compound  symmetry  case  method  mean nearest-neighbor separation [angstrom]  geometric slab thickness excluding atomic radii [angstrom]  shortest interatomic distance [angstrom]
Sr2SiO4  Fddd  (010) surface, 7.6 Å film  hybrid DFT (HSE06)  1.853  6.922  1.623